First-principles data

Q: What does PBE give for delta-TaN (space group Fm-3m)?
A: The density of states within about 0.2 eV of the Fermi level is 0.404 states/eV per atom and the mean Fermi velocity is 9.911 10⁵ m/s.

Q: What does PBEsol give for cubic CuMg (space group Pm-3m) (under +2.25% shear between [001] and [110])?
A: The density of states within about 0.2 eV of the Fermi level is 0.290 states/eV per atom, the mean Fermi velocity is 11.57 10⁵ m/s, the energy relative to the unstrained cell is 1.452 meV/atom and the shear stress is 1.447 GPa.

Q: What does rVV10 give for rhombohedral N4TaW2Zr (space group R-3m)?
A: The density of states within about 0.2 eV of the Fermi level is 0.482 states/eV per atom.

Q: What does MS2 give for δ′-niobium nitride (starting from P63/mmc structure 2)?
A: The density of states within about 0.2 eV of the Fermi level is 0.194 states/eV per atom and the mean Fermi velocity is 4.365 10⁵ m/s.

Task: estimate the PBE result for cubic GeO6OsSr2 (space group Fm-3m).
Answer: density of states within about 0.2 eV of the Fermi level 0.393 states/eV per atom and spin polarisation near the Fermi level -72.80 %

Task: estimate the r2SCAN result for SnPbGe2 (space group Pmn21) (-3% biaxial strain in the (001) plane).
Answer: density of states within about 0.2 eV of the Fermi level 0.081 states/eV per atom, energy relative to the unstrained cell 14.81 meV/atom and mean in-plane stress, positive in tension -2.599 GPa

Q: What does r2SCAN give for rhombohedral FeMgO2 (space group R-3m)?
A: The density of states within about 0.2 eV of the Fermi level is 0.436 states/eV per atom, the mean Fermi velocity is 1.974 10⁵ m/s, the spin polarisation near the Fermi level is -100 % and the largest spin moment on one atom is 3.641 μB.

Q: What does PBE give for tetragonal AlIrMo2 (space group P4/mmm)?
A: The density of states within about 0.2 eV of the Fermi level is 0.691 states/eV per atom and the mean Fermi velocity is 2.747 10⁵ m/s.

Task: estimate the r2SCAN result for monoclinic PdSi4Ti3 (space group Pm) (+1% (001) biaxial strain).
Answer: density of states within about 0.2 eV of the Fermi level 0.598 states/eV per atom, energy relative to the unstrained cell 1.568 meV/atom and mean in-plane stress, positive in tension 1.868 GPa

Task: estimate the PBEsol result for orthorhombic Ga2In2SeTe3 (space group Pmm2) (3 GPa).
Answer: density of states within about 0.2 eV of the Fermi level 0.383 states/eV per atom

Q: What does LDA (VWN) give for PtTe2 (space group P-3m1)?
A: The density of states within about 0.2 eV of the Fermi level is 0.422 states/eV per atom and the mean Fermi velocity is 5.934 10⁵ m/s.

Q: What does r2SCAN give for tetragonal LuNi2Si2 (space group I4/mmm) ((001) plane strained biaxially by -3%, remaining dimensions unchanged)?
A: The density of states within about 0.2 eV of the Fermi level is 0.607 states/eV per atom, the energy relative to the unstrained cell is 28.98 meV/atom and the mean in-plane stress, positive in tension is -11.19 GPa.

Q: What does revPBE give for orthorhombic AgMo2Pt (space group Pmm2) (-2.4% uniaxial strain parallel to [010])?
A: The density of states within about 0.2 eV of the Fermi level is 0.548 states/eV per atom.

Q: What does PBE give for SnTiSSe3 (space group P3m1)?
A: The density of states within about 0.2 eV of the Fermi level is 0.108 states/eV per atom.

Task: estimate the PBEsol result for orthorhombic CHf3N4Zr2 (space group Immm) (+2.4% (001) biaxial strain).
Answer: density of states within about 0.2 eV of the Fermi level 0.289 states/eV per atom, energy relative to the unstrained cell 22.03 meV/atom and mean in-plane stress, positive in tension 12.31 GPa

Task: estimate the PBEsol result for hexagonal SnTa3 (space group P6_3/mmc) (keeping the V3Sn lattice).
Answer: density of states within about 0.2 eV of the Fermi level 0.875 states/eV per atom

Task: estimate the PBE+rVV10L result for orthorhombic AgAu2CuSn2 (space group Immm) (-0.75% uniaxial strain parallel to [001]).
Answer: density of states within about 0.2 eV of the Fermi level 0.346 states/eV per atom

Q: What does r2SCAN give for WS2 (space group P42/mnm)?
A: The density of states within about 0.2 eV of the Fermi level is 0.497 states/eV per atom.

Task: estimate the WC result for Ni3Zn3GaSb (space group Amm2) (+1.2% biaxial strain in the (001) plane).
Answer: density of states within about 0.2 eV of the Fermi level 0.406 states/eV per atom

Q: What does PBE+rVV10L+U give for orthorhombic Au5Br2Cl3 (space group Immm)?
A: The density of states within about 0.2 eV of the Fermi level is 0.198 states/eV per atom.

Task: estimate the r2SCAN result for tetragonal N5Ti4Zr (space group I4/m) (+2% (001) biaxial strain).
Answer: density of states within about 0.2 eV of the Fermi level 0.447 states/eV per atom, energy relative to the unstrained cell 14.72 meV/atom and mean in-plane stress, positive in tension 11.21 GPa

Q: What does PBEsol give for hexagonal BrNNi2 (space group P-6m2)?
A: The density of states within about 0.2 eV of the Fermi level is 1.034 states/eV per atom, the mean Fermi velocity is 2.151 10⁵ m/s and the largest spin moment on one atom is 0.023 μB.

Q: What does PBEsol give for WCrGe2Si2 (space group Amm2) (remark: doubtful)?
A: The density of states within about 0.2 eV of the Fermi level is 0.183 states/eV per atom.

Q: What does PBEsol give for MnP-type nickel monosilicide?
A: The density of states within about 0.2 eV of the Fermi level is 0.257 states/eV per atom.

Task: estimate the PBE result for orthorhombic Au2Ga2SrZr (space group Imm2) (0.5 GPa).
Answer: density of states within about 0.2 eV of the Fermi level 0.605 states/eV per atom

Q: What does r2SCAN give for cubic N4Sc3Ti (space group Pm-3m) (+3% uniaxial strain parallel to [111]) (remark: doubtful)?
A: The density of states within about 0.2 eV of the Fermi level is 0.167 states/eV per atom.

Task: estimate the PBE result for monoclinic Au2BaO4Pb (space group C2/m) (+1.5% (001) biaxial strain) (remark: doubtful).
Answer: density of states within about 0.2 eV of the Fermi level 0.236 states/eV per atom

Task: estimate the PW91 result for cubic BiO3Rb (space group Pm-3m).
Answer: density of states within about 0.2 eV of the Fermi level 0.479 states/eV per atom

Task: estimate the PBEsol result for trigonal HfN3VZr (space group P3m1) (under +6.75% shear between [11-20] and [0001]) (remark: doubtful).
Answer: density of states within about 0.2 eV of the Fermi level 0.510 states/eV per atom

Q: What does PBEsol give for a sheet of TiPBr (-1.5% uniaxial strain in its plane, at right angles to a shortest lattice vector)?
A: The density of states within about 0.2 eV of the Fermi level is 0.199 states/eV per atom, the energy relative to the unstrained cell is 3.167 meV/atom and the uniaxial stress, positive in tension is -2.437 N/m.

Q: What does LDA give for trigonal AlAsInSb (space group P3m1) (-3% axial strain along [11-20] at fixed cross-section)?
A: The density of states within about 0.2 eV of the Fermi level is 0.061 states/eV per atom and the uniaxial stress, positive in tension is -2.879 GPa.

Q: What does PW91 give for trigonal CHf2N2Ti (space group P3m1) (+1% (11-20) biaxial strain)?
A: The density of states within about 0.2 eV of the Fermi level is 0.314 states/eV per atom.